Calculated properties

formula & space group & case & method & result \\
\hline
AlInGa2N2As2 & Pm & +4.5% biaxial strain in the (001) plane & PET-OMat-S (machine-learned potential) & lowest optical phonon at the zone centre (negative if imaginary) 77.31 cm⁻¹ \\
Si2CSn & Fmm2 & -3% biaxial strain in the (010) plane & GGA-PBEsol & lowest optical phonon at the zone centre (negative if imaginary) 138.2 cm⁻¹ \\
In₃BP₃Sb & Amm2, orthorhombic & - & GGA-PBEsol & lowest optical phonon at the zone centre (negative if imaginary) 49.27 cm⁻¹; mean lattice thermal conductivity at 300 K 17.20 W/(m K); mean lattice thermal conductivity at 300 K with a single isotope of each element 17.31 W/(m K) \\
Rb2AuCl & Cmcm & +2.4% uniaxial strain along [010] & r²SCAN & lowest optical phonon at the zone centre (negative if imaginary) 23.80 cm⁻¹ \\